First-principles data

HSE gives the Nb2CN (11-20) surface in P3m1 (film 7.7 angstroms in thickness) a computed band-gap energy of 0.00 eV.